Crystal & Functional & Remark & ΔE$_{elec}$ of reaction [eV] & ΔG at 200 °C with each gas at 1 bar [eV] & ΔG at 300 °C with each gas at 1 bar [eV] & ΔG at 400 °C with each gas at 1 bar [eV] \\
\hline
reaction Ru(EtCp)2(g) + 5 CH3CH2OH(g) → Ru(s) + 5 CH3CHO(g) + 7 C2H4(g) & optB88-vdW//rev-vdW-DF2 & this method missed its lab check, putting depositions too far uphill & 6.30 & 0.43 & -0.61 & -1.65 \\
the reaction MoBr4(g) + 2 HCHO(g) → Mo(s) + 2 CO(g) + 4 HBr(g) & rev-vdW-DF2 & this method missed its lab check, putting depositions too far uphill & 1.65 & -0.53 & -0.91 & -1.28 \\